## Al at the Σ7 (321)[-111] STGB of bcc Mo, solute replacing Mo at 0.8 Å from the GB plane, coverage of 1 atom per 0.93 nm²
r²SCAN results
remark: this method missed its lab check
segregation energy relative to a substitutional site in bulk Mo (negative = favorable segregation): -0.12 eV